Calculated properties

Task: estimate the WC result for Co$_2$Mn (Fd-3m).
Answer: D(E) averaged from about 0.2 eV below to about 0.2 eV above E$_F$ 1.136 states/eV per atom, spin polarization near the Fermi level -52.12 % and maximum site-projected spin moment 3.274 Bohr magnetons